{"compound": "SrNi2(AsO4)2 (0001) surface", "space_group": "R-3", "system": "terminated by half a plane of Sr over O, from the bulk band edges", "method": "DFT-HSE06", "CBM depth below vacuum [eV]": 1.73}